Computed values

DFT-PBEsol run on hexagonal Rh3 Ta1 (P63/mmc), in the unit cell of TaCo3 finished: C33 = 1247 GPa, C44 = 262.2 GPa, Poisson's ratio (Voigt–Reuss–Hill average) = 0.314, longitudinal sound velocity v_l (polycrystalline) = 7.918 km/s, aggregate shear-wave velocity V_S = 4.122 km/s, Debye temperature derived from elastic moduli = 607.5 K